Calculated properties

crystal & symmetry & method & wavelength of the dip in reflectivity [nm] & reflectance at the dip [%] \\
\hline
orthorhombic Rh2CuAl3 & Cmmm & r²SCAN & 430 & 35 \\
Mg2Ag3Ga & P2/m & r²SCAN & 740 & 69 \\
tetragonal YPt2O4 & I4_1/a & r²SCAN & 520 & 10 \\
monoclinic Ca2Ni3Ga2 & C2/m & r²SCAN & 460 & 43 \\
tetragonal ZrCrSi & P4/nmm & r²SCAN & 430 & 42 \\
cubic TlCu6O8Br & Fm-3m & r²SCAN & 650 & 27 \\
tetragonal Ca2Au3InGe4 & P-4m2 & r²SCAN & 720 & 49 \\
NaBa3Os2O9 & P63/mmc & r²SCAN & 740 & 13 \\